Calculated properties

DD-PBE0 on HSE06 geometries gives Te<sub>O</sub> in monoclinic HfO<sub>2</sub> (No. 14) (charge -1, spin 1/2, on the O site with 3 Hf at a mean 2.08 Å, about C1 symmetry, nucleus: Te with 4 Hf at 2.58 to 2.91 Å and 4 O at 2.68 to 2.95 Å, part of the defect, 2.58 Å from the atom with the most spin) a net spin on the atom (in its Voronoi cell) of 0.011 electrons.
DD-PBE0 on HSE06 geometries gives the (Mg<sub>Si</sub>–P<sub>C</sub>) defect complex in 4H-SiC (4H polytype, charge +1, spin 1, on the quasi-cubic site of C and the quasi-cubic site of Si, about Cs symmetry, nucleus: Si with 4 C at 1.85 to 1.88 Å, 1.85 Å from the atom with the most spin, mean of 2 alike, the higher in isotropic coupling's size of 2 such) a net spin on the atom (in its Voronoi cell) of 0.003 electrons.